With r2SCAN+rVV10, we obtain for CuBiP2Se6 (space group P-31c, No. 163) a mean Bader basin volume (Bi) of 23.8 Å³, a mean Bader basin volume (Cu) of 13.4 Å³, a mean Bader basin volume (P) of 15.2 Å³ and a mean Bader basin volume (Se) of 29.8 Å³. Calculations on RhTi2Si2 (space group C2/m, No. 12) with DFT-r2SCAN yield a mean Bader basin volume (Ti) of 10.8 Å³, a mean Bader basin volume (Rh) of 19.1 Å³ and a mean Bader basin volume (Si) of 16.6 Å³. Calculations on CrCa2N3 (space group C2/c, No. 15) with DFT-r2SCAN yield a mean Bader basin volume (Ca) of 12.4 Å³, a mean Bader basin volume (Cr) of 8.0 Å³ and a mean Bader basin volume (N) of 16.2 Å³. With r2SCAN+rVV10, we obtain for InY8Se4 (space group I4/m, No. 87) a mean Bader basin volume (Y) of 23.3 Å³, a mean Bader basin volume (In) of 46.7 Å³ and a mean Bader basin volume (Se) of 30.0 Å³. With DFT-r2SCAN, we obtain for AuLi4NaO4 (space group C2/m, No. 12) a mean Bader basin volume (Na) of 8.4 Å³, a mean Bader basin volume (Li) of 3.0 Å³, a mean Bader basin volume (Au) of 22.8 Å³ and a mean Bader basin volume (O) of 16.3 Å³. With DFT-r2SCAN, we obtain for Ti2FePd (space group P4/mmm) a mean Bader basin volume (Ti) of 10.4 Å³, a mean Bader basin volume (Fe) of 16.9 Å³ and a mean Bader basin volume (Pd) of 20.7 Å³. With r2SCAN+rVV10, we obtain for K2SiS3 (space group P-1) a mean Bader basin volume (K) of 21.7 Å³, a mean Bader basin volume (Si) of 5.9 Å³ and a mean Bader basin volume (S) of 36.6 Å³. With r2SCAN+rVV10, we obtain for C14H14ClNO4 (space group P-1, No. 2) a mean Bader basin volume (C) of 8.6 Å³, a mean Bader basin volume (H) of 6.4 Å³, a mean Bader basin volume (O) of 14.6 Å³, a mean Bader basin volume (N) of 14.0 Å³ and a mean Bader basin volume (Cl) of 30.0 Å³. With r2SCAN+rVV10, we obtain for C12H17AlK4O18 (space group P-1, No. 2) a mean Bader basin volume (K) of 19.3 Å³, a mean Bader basin volume (Al) of 3.1 Å³, a mean Bader basin volume (H) of 4.0 Å³, a mean Bader basin volume (C) of 6.0 Å³ and a mean Bader basin volume (O) of 16.5 Å³. Calculations on Pt3Cu4Au (space group I4/mmm) with DFT-r2SCAN yield a mean Bader basin volume (Pt) of 17.2 Å³, a mean Bader basin volume (Cu) of 10.2 Å³ and a mean Bader basin volume (Au) of 17.0 Å³. With r2SCAN+rVV10, we obtain for InScCs2Te4 (space group Fddd, No. 70) a mean Bader basin volume (Cs) of 42.6 Å³, a mean Bader basin volume (Sc) of 13.1 Å³, a mean Bader basin volume (In) of 23.8 Å³ and a mean Bader basin volume (Te) of 55.4 Å³. With r2SCAN+U, we obtain for Cs2NaMnO4 (space group P21/m) a mean Bader basin volume (Cs) of 33.4 Å³, a mean Bader basin volume (Na) of 8.4 Å³, a mean Bader basin volume (Mn) of 7.7 Å³ and a mean Bader basin volume (O) of 17.4 Å³.